DFT results

With r²SCAN ΔSCF, we obtain for an O atom (neighbours Ga at 1.85 Å (which has 5 O), In at 2.08 Å (6 O), In at 2.13 Å (6 O)) in amorphous mixed oxide of indium, gallium and zinc in the atomic proportions 2:1:1 (pristine, quenched model 2) (remark: not checked against measurements; a learned potential made the glass) an O 1s binding energy relative to the average for oxygen in the defect-free film of -0.74 eV.

Calculations on an O atom (bonded to 4 Al at 1.79 to 2.17 Å; 5.7 Å into the amorphous Al2O3 from the interface) in a stack of SnO(001) with an amorphous Al₂O₃ overlayer with HSE06 ΔSCF on HSE06+D3(BJ) geometries (remark: atoms' shifts narrowly missed their lab check; one small model of the interface; includes this model's interface dipole) yield an E_B − ⟨E_B⟩ for O 1s (average taken inside the SnO) of 1.85 eV.